First-principles data

DFT-r2SCAN run on TaTi₃N₄ (Pm3̄m, #221), isolated Al impurity (remark: it replaces Ta; with a chemical potential of -1.56 eV for the replaced atom) finished: E_sol relative to the pure solute element = -1.60 eV